Crystal; Symmetry; Case; Functional; Remark; top zone-centre optical mode [cm^-1]
LiPd2Ga; Fm-3m; lattice fixed to that of LiPd2Sn; r2SCAN; without LO-TO splitting; 319